optB88-vdW run on W2S3Se (Pmc21), sheet, 1 layer (remark: doubtful) finished: ionization potential (IP) = 5.97 eV